First-principles data

Al3Co3Si4 (space group Im-3m, #229) | DFT (r2SCAN) | states at the Fermi level per eV per atom of its element (Co 3d) 0.29 | states at the Fermi level per eV per atom of its element (Al 3p) 0.19 | states at the Fermi level per eV per atom of its element (Si 3p) 0.17